1. gas-phase ligand-exchange reaction TiI4 + TiCl4 → TiClI3 + TiCl3I: ωB97M-V//ωB97X-D3(BJ) (remark: not checked against measurements) ΔHTS (298 K, singlet, step 2 of 2, vs. separated reactants) 15.9 kJ/mol
2. wurtzite AlN with Zn on 25% of the cation sites and W on 8.33% of the cation sites, stress-free, one quasi-random Al32Zn12W4N48 cell: r²SCAN+rVV10 average AIM (Bader) charge of Al 2.50 e, average AIM (Bader) charge of W 2.47 e, average AIM (Bader) charge of Zn 1.10 e, average AIM (Bader) charge of N -2.15 e
3. Sc3SnB in Pm-3m, r2SCAN structure: r²SCAN ⟨vF⟩ 2.87 ×10⁵ m/s
4. a-InGaZnO (In:Ga:Zn = 10:1:1), O atom (neighbours In at 2.06 Å (which has 5 O), In at 2.08 Å (6 O), In at 2.13 Å (5 O)), defect-free, quenched sample 1, 1 eV broadening, energy scale calibrated to ZnO's measured peak: LAK with a full core hole on r²SCAN geometries (remark: such values missed their lab check; a learned potential made the glass) photon energy at which the O K-edge absorption cross section first reaches 0.25 Mb 531.45 eV, intensity-weighted mean energy of the O K-edge absorption (528–548 eV) 538.60 eV, O K-edge XANES peak energy (peak 1 of 3) 533.3 eV, O K-edge absorption peak energy (2nd of 3 peaks) 538.5 eV, oxygen K-edge NEXAFS peak position (3rd peak out of 3) 544.0 eV